Computed values

Task: estimate the rev-vdW-DF2 result for the band of the symmetric Si-H stretch of SiH2 bonded to Ge and Si (one mode per cell) at the reacting site before the step SiH2* → SiH* + H* (bridging neighbouring atoms of two dimers in one row (Si and Ge)) on otherwise adsorbate-free Si(001)(2×1) (2.4 nm² surface cell).
Answer: harmonic frequency ω 2077 cm-1

Q: What does RPBE at r2SCAN's lattice give for carbon in an interstitial position in baddeleyite-type hafnia (charge +4, C1 symmetry, local vibrational mode: the highest of 4) (remark: its lab check passed, but had no case like this; the structure may be metastable in r2SCAN)?
A: The harmonic frequency ω is 1064 cm-1.

Q: What does PBEsol give for the band of the antisymmetric Mo-O stretch of O bonded to Mo and Si (mixed with the Si-O stretch of OH bonded to Si; one mode per cell) at the reacting site after the step O-H* + O-MoCl4* → (O)2MoCl3* + HCl (earlier: MoCl5 binds at O-H and loses Cl as HCl) on a-SiO₂ with 4.1 surface OH sites per nm² (1.5 nm² surface cell) (remark: such values missed their lab check in r2SCAN+rVV10; one small patch, and a learned potential made the glass; the product may have lower forms)?
A: The harmonic frequency ω is 948 cm-1.

Task: estimate the r2SCAN result for Si on C's site next to interstitial O in 4H-SiC in P63mc (4H polytype, charge 0, C1 symmetry, local vibrational mode: the highest of 3 found about its light atoms, an asymmetric Si-O-Si stretch) (remark: the structure changed as it relaxed).
Answer: harmonic frequency ω 1213 cm-1, harmonic vibrational frequency with ¹⁸O substituted for ¹⁶O at the defect O atom 1162 cm-1, wavenumber ν̃ in the harmonic approximation (Si-30 replacing Si-28 on the defect's Si site) 1210 cm-1 and harmonic frequency with one ²⁸Si atom 1.58 Å from the defect's O replaced by ³⁰Si 1209 cm-1